Calculated properties

crystal, space group, functional, remark, result
YNiNbO5, P-1, r2SCAN+U, -, average volume per atom 11.7 Å3/atom
GdMoO₃, Pnma, r2SCAN+U, -, crystallographic density D_x 7.92 g/cm3; ΔE vs. competing phases -38 meV per atom
BiOS, P4/nmm, r2SCAN+rVV10, -, average volume per atom 18.8 Å3/atom
Sc7Si3, Pnma, r²SCAN, the magnetic order is undecided, maximum local magnetic moment 0.18 μB; μ_0M_s 0.01 T; spin polarization ratio at the Fermi energy (absolute value) 6 %; magnetic energy difference ΔE = E_other − E_FM (lowest-energy other order) 1 meV per magnetic atom
RuSF2, Pc, r2SCAN+rVV10, -, crystallographic density D_x 4.82 g/cm3; ΔE vs. competing phases 42 meV per atom; cohesion energy 4.34 eV atom⁻¹; density of states at the Fermi energy 0.09 per eV per atom
copper(II) aluminate, I4₁/amd, spin-polarised G₀W₀@HSE06 (with r2SCAN+U's spin-orbit coupling added), -, "CBM spin splitting (G0W0+SOC, HSE06 starting point) 0.00 eV; QP band gap E_g (G0W0/HSE06, with SOC) 4.53 eV; E(lowest empty d) − E_CBM (G₀W₀/HSE06 + SOC) 0.00 eV"
AlCu₁₅Fe₃NO₃₈Sc₁₆Ti, Cm, r2SCAN+U, the magnetic order is undecided, maximum local magnetic moment 4.04 μB; magnetic energy difference ΔE = E_other − E_FM (lowest-energy other order) -202 meV per magnetic atom
Ag₂GeMgS₄, Pc, r²SCAN, -, modulus of rigidity (G) 16 GPa; Young's modulus (Y) 45 GPa
C₃GaN₅, P1, r2SCAN+rVV10, -, average volume per atom 13.7 Å3/atom
B₁₈HfMnTi₇, C2, r²SCAN, -, modulus of rigidity (G) 247 GPa; Young's modulus (Y) 556 GPa
Mo₂N₄Ni₃, R3̄m, r²SCAN, -, ΔH_f -0.23 eV atom⁻¹
Ac₆O₁₂Os, R3̄, r²SCAN, -, ΔH_f -3.14 eV atom⁻¹
Cr₂NiS₄, C2/m, r²SCAN, -, ΔH_f -0.90 eV atom⁻¹
CrIn₂O₃, P2₁/c, r2SCAN+U, -, average volume per atom 15.1 Å3/atom
ordered Ta₀.₅Nb₀.₅Ir₃, Fm3̄m, the RPA on the volume (on r2SCAN's orbitals), -, RPA equilibrium volume 14.79 Å3/atom
Lu2MoFe3, R-3m, GGA-PBEsol, -, crystallographic density D_x 11.10 g/cm3; ΔE vs. competing phases 27 meV per atom; density of states at the Fermi energy 0.84 per eV per atom